We ran r²SCAN on a neutral Sn-on-Se antisite (SnSe) (next to 3 Ca, 1 Mn and 2 Sn) in monoclinic Ca₂MnSnSe₄ [P2/m, #10] (32-atom cell) and found that its mean outward shift of the defect site's first shell of neighbours is 0.055 Å and its largest shift of a host atom is 0.137 Å. When a neutral Ca vacancy in Ca2TiO4 [Fddd] (28-atom cell) is calculated with r²SCAN, the mean outward shift of the defect site's first shell of neighbours is 0.302 Å and the largest shift of a host atom is 0.723 Å. When a neutral Ti-site vacancy (VTi) (next to 2 Ge, 3 Si and 10 Ti) in orthorhombic Ti₁₀Ge₃Si₃ [Amm2, #38] (32-atom cell) is calculated with r²SCAN, the mean outward shift of the defect site's first shell of neighbours is 0.001 Å and the largest shift of a host atom is 0.105 Å. We ran r²SCAN on a neutral Si-site vacancy (VSi) (site 1 of 4) in tetragonal SnSi₇Ge₈ [P-42m, #111] (32-atom cell) and found that its mean outward shift of the defect site's first shell of neighbours is -0.178 Å and its largest shift of a host atom is 0.331 Å. We ran r²SCAN on a neutral Hf-on-Pt antisite (HfPt) in orthorhombic Hf₂Pt₂AlSb [Fdd2, #43] (24-atom cell) and found that its mean outward shift of the defect site's first shell of neighbours is 0.094 Å and its largest shift of a host atom is 0.490 Å. When a neutral Y vacancy (site 1 of 2) in CaY2HfAs4 [P2/m] (32-atom cell) is calculated with r²SCAN, the mean outward shift of the defect site's first shell of neighbours is 0.073 Å and the largest shift of a host atom is 0.106 Å. When a neutral Mg-on-La antisite (MgLa) in tetragonal Ca₂Mg₃La [P4/mmm, #123] (72-atom cell) is calculated with r²SCAN (remark: doubtful: the result may have an error that comes from the set-up or the analysis), the mean outward shift of the defect site's first shell of neighbours is -0.112 Å. We ran r²SCAN on a neutral C-site vacancy (VC) in monoclinic Sn₂Ge₃C [Cm, #8] (30-atom cell) and found that its mean outward shift of the defect site's first shell of neighbours is -0.080 Å and its largest shift of a host atom is 0.697 Å.